Simulation summary

| Crystal | Case | Functional | Remark | Work function with the adsorbate [eV] |
|---|---|---|---|---|
| clean (100) facet of the cubic polymorph of TaN (distorted structure) | intact adsorbed SiCl4, adsorbate coverage of 0.65 per nm² | r2SCAN on r2SCAN+rVV10 geometries | the thin slab distorts; the surface is metastable, as it has a lower form; partly dissociated, with a bond stretched by over 18%; at best metastable, as a reacted form is lower | 4.03 |
| bare Co(0001) | reacted AlMeCl2 (split into CH3Al (on Co) and 2 × Cl (on Co)), coverage 1.19 per nm² | r2SCAN on r2SCAN+rVV10 geometries | other products may be lower | 4.61 |